First-principles data

| compound | space group | case | theory | remark | result |
|---|---|---|---|---|---|
| GaFeCr$_2$N | P4/mmm | ε$_{biax}$ = +1.2% in the (001) plane | HSE06 | doubtful: the result may owe much to the strain of another method's geometry | near-Fermi-level density of states (DOS, window half-width ≈ 0.2 eV) 0.235 states/eV per atom; spin polarisation in the vicinity of the Fermi level -25.50 % |
| LiHg$_9$ | Pmmm | - | HISS | - | near-Fermi-level density of states (DOS, window half-width ≈ 0.2 eV) 0.241 states/eV per atom |
| Bi$_3$S$_4$ | R$\bar{3}$m | - | LDA | - | near-Fermi-level density of states (DOS, window half-width ≈ 0.2 eV) 0.381 states/eV per atom |
| RhSrO$_3$ | Imma | - | PBEsol | - | near-Fermi-level density of states (DOS, window half-width ≈ 0.2 eV) 0.707 states/eV per atom; spin polarisation in the vicinity of the Fermi level -32.46 %; maximum atom-resolved spin moment 0.427 μB |
| Pd$_2$Ni$_7$ | P$\bar{6}$2m | - | HSE06 | doubtful: the cell isn't fully relaxed | near-Fermi-level density of states (DOS, window half-width ≈ 0.2 eV) 0.315 states/eV per atom; spin polarisation in the vicinity of the Fermi level -36.08 %; maximum atom-resolved spin moment 1.032 μB |
| Na2RuBr6 | R-3 | on the lattice of Ag2RuBr6 | optPBE-vdW | - | near-Fermi-level density of states (DOS, window half-width ≈ 0.2 eV) 0.622 states/eV per atom; spin polarisation in the vicinity of the Fermi level -99.49 %; maximum atom-resolved spin moment 1.372 μB |
| Co$_5$Ge | P$\bar{3}$m1 | pressure: 10 GPa | LDA | - | near-Fermi-level density of states (DOS, window half-width ≈ 0.2 eV) 1.675 states/eV per atom; spin polarisation in the vicinity of the Fermi level -68.78 %; maximum atom-resolved spin moment 1.533 μB |
| Sn$_2$Fe$_2$Y | I4/mmm | - | LDA | - | near-Fermi-level density of states (DOS, window half-width ≈ 0.2 eV) 0.894 states/eV per atom; spin polarisation in the vicinity of the Fermi level -34.22 %; maximum atom-resolved spin moment 2.448 μB |
| TiNiGe | P-62m | at 10 GPa | r²SCAN | - | near-Fermi-level density of states (DOS, window half-width ≈ 0.2 eV) 0.573 states/eV per atom |
| Sn$_4$PdRhBa$_2$ | Amm2 | pressure: 1.5 GPa | BEEF-vdW | - | near-Fermi-level density of states (DOS, window half-width ≈ 0.2 eV) 0.463 states/eV per atom |
| La$_2$P | I4/mmm | ε$_{biax}$ = -2.25% in the (001) plane | LDA | - | near-Fermi-level density of states (DOS, window half-width ≈ 0.2 eV) 1.134 states/eV per atom; E$_{strain}$ 11.95 meV/atom; avg. in-plane stress (+ = tension) -3.443 GPa |
| Mo$_2$Cr$_5$ | I4/mmm | - | revTPSS | - | near-Fermi-level density of states (DOS, window half-width ≈ 0.2 eV) 0.753 states/eV per atom |